Simulation summary

- Ag2HgSe2 in C2/m: r2SCAN+rVV10 total magnetic moment per atom 0.00 μB/atom
- Fe3Pd8 in I4/mmm: DFT-r2SCAN total magnetic moment per atom 1.10 μB/atom
- Ni3Sb2Te2 in Cm: DFT-r2SCAN total magnetic moment per atom 0.00 μB/atom
- Ca7TaSi4O17F in Pc: DFT-r2SCAN total magnetic moment per atom 0.00 μB/atom
- Mg16OS15 in I-43m: r2SCANh total magnetic moment per atom 0.00 μB/atom
- Au2Ca3Mg2P4 in P-3m1: DFT-HSE06 total magnetic moment per atom 0.00 μB/atom
- CaIrO6Sr2 in P21/c: DFT-r2SCAN total magnetic moment per atom 0.00 μB/atom
- STaTe in P-3m1: r2SCAN+D4 total magnetic moment per atom 0.00 μB/atom
- GeHfNi2 in Cmcm: DFT-r2SCAN total magnetic moment per atom 0.00 μB/atom
- La3Pt4Ga7 in C2/m: r2SCAN+rVV10 total magnetic moment per atom 0.00 μB/atom
- N2STe2Y4 in C2/m: DFT-r2SCAN total magnetic moment per atom 0.00 μB/atom
- AlFeY in Imma: DFT-r2SCAN (remark: the magnetic order is undecided) total magnetic moment per atom 0.00 μB/atom [observed: AlFeY (MgZn2 type, P63/mmc): saturation moment per atom 0.033 μB]
- strontium iron rhenium oxide in I4/m: DFT-r2SCAN total magnetic moment per atom 0.30 μB/atom [observed: saturation moment per atom 0.27 μB (double perovskite, 4.2 K)]
- Li5S4Y in P2/m: r2SCANh total magnetic moment per atom 0.00 μB/atom
- BaMg6Hg2 in P4/mmm: DFT-r2SCAN total magnetic moment per atom 0.00 μB/atom
- GeNiZr in Pnma: DFT-r2SCAN total magnetic moment per atom 0.00 μB/atom
- Bi3SbTe6 in R3m: DFT-r2SCAN total magnetic moment per atom 0.00 μB/atom
- TiV2 in I4/mmm: r2SCAN+rVV10 total magnetic moment per atom 0.00 μB/atom
- La3Ga4 in R-3: DFT-r2SCAN total magnetic moment per atom 0.00 μB/atom
- ordered InAs0.5P0.5 in I-42d: HSE06+D3 total magnetic moment per atom 0.00 μB/atom
- Cu4Se3Tl in P4/mmm: r2SCAN+rVV10 total magnetic moment per atom 0.00 μB/atom
- ZnVB4C16N16 in P-3m1: r2SCAN+rVV10 total magnetic moment per atom 0.00 μB/atom
- Mg4Al3Ru(HPO4)4(PO4)4·8H2O in P1: DFT-r2SCAN (remark: the magnetic order is undecided) total magnetic moment per atom 0.01 μB/atom
- CsCl-type LaZn in Pm-3m: DFT-r2SCAN total magnetic moment per atom 0.00 μB/atom